DFT results

Crystal, Space group, Theory, Bulk elastic modulus [GPa]
ScHfCo2, P4/mmm, GGA-PBEsol, 140
TaNb3Ni12, Immm, MACE-MPA-0 (machine-learned potential), 225